* gaseous MgBr⁻, singlet, anion of: magnesium monobromide: ωB97X-D3(BJ) distance between Mg and Br 2.554 Å
* gaseous MgBr(NH2)⁺, doublet, cation of: amidobromomagnesium: ωB97X-D3(BJ) distance between Mg and Br 2.261 Å, distance between Mg and N 2.096 Å, angle between the Mg–Br and Mg–N bonds 180 degrees